{"formula": "α-cristobalite SiO2(101) with 4.9 single silanols per nm²", "case": "band of the antisymmetric deformation of CH3 bonded to O (2 modes per cell) at the reacting site after the step O-HfCl3* + MeOH → O-HfCl2(OMe)* + HCl (earlier: HfCl4 binds at O-H and loses Cl as HCl), 1.6 nm² cell", "xc": "PBEsol", "remark": "not checked against measurements; the product may have lower forms", "IIR per cell (E ⊥ surface) [km/mol]": 4.0}
{"formula": "OH-terminated amorphous InGaZnO4 (6.9 OH nm⁻²)", "case": "band of the symmetric Mo-O stretch of O bonded to Ga and Mo (mixed with the Ga-O stretch of O bonded to Ga and Mo; one mode per cell) at the reacting site after the step O-H* + O-MoO2Cl* → (O)2MoO2* + HCl (earlier: MoO2Cl2 binds at O-H and loses Cl as HCl), slab model with a cell area of 1.2 nm²", "xc": "PBEsol", "remark": "not checked against measurements; one small patch, and a learned potential made the glass; the product may have lower forms; rough, from few k-points", "integrated IR absorption intensity per cell, summed over both in-plane polarisations [km/mol]": 930}
{"formula": "hydroxylated monoclinic HfO2(-111) with terminal and bridging OH densities of 2.3 and 2.3 nm⁻² respectively", "case": "band of the Hf-O stretch of O bonded to Hf and Si (one mode per cell) at the reacting site after the step O-H* + SiMe3Cl → O-SiMe3* + HCl, slab model with a cell area of 1.3 nm²", "xc": "r2SCAN+rVV10", "remark": "not checked against measurements; the product may have lower forms; less sure, as it couples to atoms that were held", "IIR per cell (E ⊥ surface) [km/mol]": 8.6}
{"formula": "H/Si(100)-(2×1) at 1 ML coverage (one H on each dimerized Si)", "case": "band of the skeletal bend at C bonded to three C and N (mixed with the rock of CH3 bonded to C; skeletal bend at Mo bonded to three N and Si; the higher in wavenumber of 2 such; one mode per cell) at the reacting site after the step Si-H* + Mo(NtBu)2(NMe2)2 → Si-Mo(NtBu)2(NMe2)* + HNMe2, slab model with a cell area of 1.2 nm²", "xc": "r2SCAN+rVV10", "remark": "not checked against measurements; the product may have lower forms", "IIR per cell (E ⊥ surface) [km/mol]": 0.0}